a-SiC:H with 42 at.% H (modeled as Si₄₀C₄₄H₆₀), reaction Si-C + H2S → Si-SH + H-C of one molecule with one Si-C bond, one representative site: d(Si–C) = 1.86 Å, attacked Si neighbors 1 H + 3 C, leaving C neighbors 4 Si, ∠Si–C–Si = 95°, 104°, 109° from this bond by r2SCAN+rVV10 (remark: barely checked against measurements; the glass is a bond-switching model; probably about 0.2 eV too low, to judge by coupled cluster on molecules) -> barrier height ΔE‡ relative to the infinitely separated molecule and glass 3.25 eV, E_a (from the molecule's lowest state next to the bond) 2.78 eV
non-crystalline Ga-Zn oxide of metal composition Ga:Zn = 1:1, O atom (bonded to 1 Ga and 2 Zn; to 2 Ga and 1 Zn without the defect; 3.69 Å from the defect) at interstitial H (charge -1; as a hydroxyl; nearest metals Ga at 2.4 Å, Zn at 2.5 Å, Zn at 2.5 Å, Ga at 2.8 Å and Ga at 3.0 Å) by r2SCAN meta-GGA (remark: not checked against measurements; a learned potential made the glass; metals trap two of the electrons; without the cell's charged background, about 0.2 eV higher per unit of positive charge; with the core hole its sign may differ) -> O 1s binding energy shift in the initial-state approximation, relative to the O mean in the pristine film -0.58 eV, initial-state O 1s core-level binding energy shift relative to the same atom in the defect-free structure -0.26 eV